Computed values

| Crystal | Symmetry | Case | Method | Remark | Result |
|---|---|---|---|---|---|
| bare Ta(110) | - | ordered monolayer of the thiol C8H18S (R-SH → RS* + ½ H2, R = octyl), 4.35 molecules per nm², 1 per cell | optB88-vdW on rev-vdW-DF2 geometries | this kind of calculation missed its lab check; such changes were mostly too negative; noisy by about 0.05 eV | change in work function after coating (Δφ) -2.38 eV |
| non-crystalline In2O3 | - | O atom (bonded to 3 In; 3.28 Å from the defect) at an O vacancy (charge +2; the missing O was bonded to 4 In; nearest metals In at 2.2 Å, In at 2.3 Å, In at 2.3 Å, In at 2.7 Å and In at 3.6 Å) | DFT-r2SCAN | not checked against measurements; a learned potential made the glass; includes a lasting rearrangement of the glass; without the cell's charged background, about 0.2 eV higher per unit of positive charge; with the core hole its sign may differ | O 1s BE shift (initial state only) vs. mean O BE of the defect-free film -0.26 eV; ΔE_B(O 1s, initial state) with respect to the same site in the defect-free cell -0.03 eV |
| the reaction HCl* + O* → OH* + Cl* on Si-terminated hexagonal MoSi2(10-11) | - | - | harmonic transition-state theory on optB88-vdW//rev-vdW-DF2 | the same calculation in rev-vdW-DF2 missed its lab check on barriers | log10 of the forward rate constant in s⁻¹ at 200 °C, per site at unit coverages 8.3; log10 of the forward rate constant in s⁻¹ at 300 °C, per site at unit coverages 8.8; log10 of the forward rate constant in s⁻¹ at 400 °C, per site at unit coverages 9.1; log10 k_b (s⁻¹ per site, unit coverages) at 300 °C 0.9 |
| ScAl7N8 | Cm | Ru on the Al site, ordered compound, not a random alloy, Wyckoff site 2a, 4 × N at d_avg = 1.91 Å | r²SCAN with HSE06 band edges | - | zero-phonon line (ZPL) for hole capture at q = 0 2.75 eV; reorganisation energy λ for hole capture by a centre of charge 0 0.74 eV; average phonon energy for hole capture in charge state 0 73 meV; lower bound on the Huang–Rhys factor S for hole capture in charge state 0 10.1; classical barrier ΔE_b for non-radiative hole capture in the 0 charge state 1.35 eV; emission FWHM at room temperature for hole capture in charge state 0 0.58 eV |
| clean (110) surface of GaP | - | reaction SiH4(g) → SiH3* + H* (dissociative adsorption; SiH3 goes to the P atom and H to the Ga atom) at two bonded surface atoms (bare Ga and bare P), slab area 1.25 nm² per cell | transition-state theory on r²SCAN+rVV10 | this method missed its lab check on barriers | log_10 r for barrier crossing from the gas phase (r in s⁻¹ per unoccupied site, p = 1 Torr, T = 400 °C) -3.3; log_10 r for barrier crossing from the gas phase (r in s⁻¹ per unoccupied site, p = 1 Torr, T = 550 °C) -2.2; log_10 r for barrier crossing from the gas phase (r in s⁻¹ per unoccupied site, p = 1 Torr, T = 700 °C) -1.5; base-10 logarithm of the forward reaction rate constant (s⁻¹) from the adsorbed complex at 400 °C 3.4; base-10 logarithm of the forward reaction rate constant (s⁻¹) from the adsorbed complex at 550 °C 4.8; base-10 logarithm of the forward reaction rate constant (s⁻¹) from the adsorbed complex at 700 °C 5.8 |
| clean molybdenum (110) versus OH-terminated amorphous TiO2 (4.1 OH/nm²) | - | initial uptake of MoCl5 after the inhibitor 3-hexyne (100 Pa; a full layer wherever it stays), p_precursor = 10 Pa | transition-state theory on optB88-vdW//r²SCAN+rVV10 (no better than guessing on published processes) | r2SCAN+rVV10 missed its lab check on sticking probabilities; first steps on ideal surfaces, not a film's selectivity; one patch of a glass that a learned potential made; this approach missed its lab check on selectivity; uptake on Mo(110) is rough; uptake on TiO2 is rough | decadic logarithm of the uptake rate ratio r(Mo(110))/r(TiO2) at 250 °C -0.8 |
| wurtzite Al0.75Sc0.25N with oxygen substituted on 6.25% of anion sites and a compensating cation-vacancy concentration of 2.08% of cation sites | - | fully relaxed, single Al35Sc12N45O3 SQS | DFT-HSE06 | - | static relative permittivity ε_r normal to c at constant strain 8.71; κ_33 (static, fixed strain) 11.39 |
| dissociation of adsorbed Si2H6 into 2 adsorbed SiH3 on the Co/Si-terminated CoSi(100) surface | - | - | RPBE//rev-vdW-DF2 | not checked against measurements | ΔE of reaction with adsorbates at infinite separation -0.09 eV |
| Cu substituting for Al at the Σ5 (310)[001] symmetric tilt grain boundary in CsCl-type RuAl | - | 1.18 solute atoms per nm² | RPBE | not checked against measurements | minimum E_seg with respect to an equivalent bulk RuAl site (negative if bound) -0.87 eV |
| Sc-substituted polar orthorhombic HfO2 with Sc on 6.25% of cation sites and 1.56% of the O sites vacant to compensate it | - | (001) film, equibiaxial strain -3%, one SQS realization, cell contents Hf30Sc2O63 | DFT (LDA) | not checked against measurements | computed energy band gap (counting any defect levels) 3.37 eV |
| Cu(OH)4²⁻ (aq) | - | square planar, doublet | B3LYP-D4/C-PCM with no outer waters | - | highest vibrational wavenumber in the harmonic approximation 3810 cm⁻¹ |
| 3C-SiC | F-43m | V on C's site, charge +3, V relaxed off the site, like an interstitial beside a vacancy, no free-carrier scattering, 1e20 defects/cm³ | PBEsol (partly with r²SCAN force constants) + T-matrix and Boltzmann transport | the same calculation in r2SCAN missed its lab check on dopants that give free carriers; the defect's scattering is probably a little low; may not be converged in the phonon mesh | phonon thermal conductivity at room temperature with mean free paths limited to 20 nm by boundary scattering 23.8 W m-1 K-1; phonon thermal conductivity at room temperature with mean free paths limited to 100 nm by boundary scattering 43.2 W m-1 K-1; phonon thermal conductivity at room temperature with mean free paths limited to 1000 nm by boundary scattering 66.0 W m-1 K-1 |